Computed values

orthorhombic FeZn5Cd [Ama2, orthorhombic] | DFT-PBEsol | density of states within about 0.4 eV of the Fermi level: 0.499 states/eV per atom | spin polarisation near the Fermi level: -26.93 % | largest spin moment on one atom: 1.284 μB
tetragonal Mn2Pd3Al [P4mm, tetragonal], AFM, alternating (101) planes | DFT (r2SCAN) | density of states within about 0.4 eV of the Fermi level: 0.396 states/eV per atom | largest spin moment on one atom: 4.034 μB
VSn2 [Fddd] | BEEF-vdW | density of states within about 0.4 eV of the Fermi level: 0.741 states/eV per atom | energy relative to the P6422 structure: -209.3 meV/atom
monoclinic HfZr2Pd4As4 [Pm, monoclinic], uniaxial strain ε = +1.5% along [001] | DFT (r2SCAN) (remark: doubtful: the average over energy may be far from the value at the Fermi level itself, and can even change the other way) | density of states within about 0.4 eV of the Fermi level: 0.206 states/eV per atom
monoclinic Cu3AlGa2Te6 [Cm, monoclinic], Cm configuration, 40% heteroatomic pairs | BEEF-vdW | density of states within about 0.4 eV of the Fermi level: 0.175 states/eV per atom
hexagonal Mg2Ni, +2.25% shear, axes [11-20] and [1-100] | DFT (r2SCAN) | density of states within about 0.4 eV of the Fermi level: 0.475 states/eV per atom | energy relative to the unstrained cell: 1.063 meV/atom | shear stress: 0.923 GPa
Sc4Mn4PbSi3 [I4mm], spins alternating (110) planes | DFT-PBEsol | density of states within about 0.4 eV of the Fermi level: 0.893 states/eV per atom | largest spin moment on one atom: 0.000 μB | energy relative to the ferromagnetic start: 23.66 meV per Mn atom
cubic Zr4Ir7Ge6 [Im-3m, cubic] | TPSS | density of states within about 0.4 eV of the Fermi level: 0.314 states/eV per atom
trigonal Sr3Fe2SnO9 [P-3m1, trigonal] | hybrid DFT (HSE06) | density of states within about 0.4 eV of the Fermi level: 0.051 states/eV per atom | spin polarisation near the Fermi level: 97.13 % | largest spin moment on one atom: 3.607 μB
Ti8C2N3 [C2/m], +0.75% biaxial strain in the (001) plane | DFT-PBEsol | density of states within about 0.4 eV of the Fermi level: 0.508 states/eV per atom | energy relative to the unstrained cell: 1.633 meV/atom | mean in-plane stress, positive in tension: 2.985 GPa
orthorhombic NbCu2CoAl2 [Pmma, orthorhombic], uniaxially strained by +2% along [010], zero transverse strain | r²SCAN+rVV10 | density of states within about 0.4 eV of the Fermi level: 0.550 states/eV per atom | energy relative to the unstrained cell: 3.495 meV/atom | uniaxial stress, positive in tension: 3.899 GPa
orthorhombic Pd2CuSn [Pmmm, orthorhombic], 4 GPa | DFT (LDA) | density of states within about 0.4 eV of the Fermi level: 0.463 states/eV per atom
trigonal W2MoSiC4 [P3m1, trigonal], biaxially strained by -3% in the (0001) plane, cell otherwise fixed | HISS | density of states within about 0.4 eV of the Fermi level: 0.341 states/eV per atom
monoclinic Mn3Ag5 [P2/m, monoclinic] | BEEF-vdW | density of states within about 0.4 eV of the Fermi level: 0.751 states/eV per atom | largest spin moment on one atom: 3.930 μB
tetragonal CuRuNb2 [P4/mmm, tetragonal] | DFT-PBEsol | density of states within about 0.4 eV of the Fermi level: 0.949 states/eV per atom
Ni3Ti-type TiPt3, biaxially strained by +1.5% in the (10-10) plane | vdW-DF-cx | density of states within about 0.4 eV of the Fermi level: 0.550 states/eV per atom
monoclinic YAu3As2 [C2/m, monoclinic] | optPBE-vdW | density of states within about 0.4 eV of the Fermi level: 0.219 states/eV per atom
hexagonal Sc3GeN2 [P6_3/mmc, hexagonal], 6 GPa | TPSS | density of states within about 0.4 eV of the Fermi level: 0.196 states/eV per atom
hexagonal MnCrB4 [P6/mmm, hexagonal] | r²SCAN+SOC | density of states within about 0.4 eV of the Fermi level: 0.368 states/eV per atom | largest spin moment on one atom: 2.394 μB | largest orbital moment on one atom, in size: 0.006 μB
monoclinic In2Ge2Te7 [C2/m, monoclinic] | HLE17 | density of states within about 0.4 eV of the Fermi level: 0.218 states/eV per atom
rhombohedral Ta4MoTe10 [R3m, rhombohedral] | rVV10 | density of states within about 0.4 eV of the Fermi level: 0.615 states/eV per atom
trigonal BaNbP2O8 [P-3m1, trigonal], +1.12% shear, axes [0001] and [1-100] | rSCAN (remark: doubtful: a missing or small moment may come from starting with too little spin, or none) | density of states within about 0.4 eV of the Fermi level: 0.384 states/eV per atom
trigonal Ca3Au2Zn2Sb4 [P-3m1, trigonal], biaxially strained by +2.4% in the (0001) plane, cell otherwise fixed | hybrid DFT (HSE06) | density of states within about 0.4 eV of the Fermi level: 0.068 states/eV per atom
tetragonal Sr2PtAuAl12 [I4/mmm, tetragonal] | vdW-DF-C09 | density of states within about 0.4 eV of the Fermi level: 0.251 states/eV per atom
orthorhombic BaCo2GaAs [Cmme, orthorhombic], ferromagnetic order | DFT-PBEsol | density of states within about 0.4 eV of the Fermi level: 0.732 states/eV per atom | spin polarisation near the Fermi level: 2.12 % | largest spin moment on one atom: 0.256 μB
tetragonal ordered ScAs0.5Sb0.5 [P4/mmm, tetragonal] | DFT-PBEsol | density of states within about 0.4 eV of the Fermi level: 0.173 states/eV per atom
monoclinic Ta2MoAl7Co [Cm, monoclinic] | HISS | density of states within about 0.4 eV of the Fermi level: 0.269 states/eV per atom
trigonal Ge5Si10C [P3m1, trigonal] | SCAN | density of states within about 0.4 eV of the Fermi level: 0.057 states/eV per atom
trigonal SnMo3Se2Te6 [P3m1, trigonal] | vdW-DF2 | density of states within about 0.4 eV of the Fermi level: 0.284 states/eV per atom
orthorhombic MoCo [Pmma, orthorhombic] | r²SCAN+SOC | density of states within about 0.4 eV of the Fermi level: 0.933 states/eV per atom
monoclinic BiS [C2/m, monoclinic], 3 GPa | r²SCAN+D3(BJ) | density of states within about 0.4 eV of the Fermi level: 0.350 states/eV per atom
tetragonal MgSn3 [P4/mmm, tetragonal] | DFT (r2SCAN) | density of states within about 0.4 eV of the Fermi level: 0.445 states/eV per atom | highest zone-centre vibration of the computed cell: 145.5 cm⁻¹